First-principles data

Within r2SCAN+rVV10, SiMe3(OMe) adsorbed on fluorinated monoclinic HfO2(-111), with 18.3 F per nm² (0.76 intact molecules per nm²) (remark: the surface is metastable, as it has a lower form; a bond of the surface opens) is found to have a minimum O-Hf distance between adsorbate O and surface Hf of 2.15 Å, a largest change in d(Si–O) from the free to the adsorbed molecule of 0.130 Å, a largest change in d(C–O) from the free to the adsorbed molecule of 0.060 Å and a largest change in d(Si–C) from the free to the adsorbed molecule of -0.024 Å.